At the transition-state theory on r²SCAN+rVV10 level, the reaction Si-H* + MoOCl4 → Si-Cl* + MoHOCl3 on Si-H-terminated α-cristobalite SiO2(101) (4.9 groups/nm²) (1.63 nm² cell, gas at 10 Pa) (remark: this method missed its lab check on sticking probabilities) shows a log10 of the net rate per site in s⁻¹ at 150 °C, ignoring competing reactions of -8.7, a log10 of the net rate per site in s⁻¹ at 250 °C, ignoring competing reactions of -7.1, a log10 of the net rate per site in s⁻¹ at 350 °C, ignoring competing reactions of -6.1 and a log10 of the net rate per site in s⁻¹ at 450 °C, ignoring competing reactions of -5.3.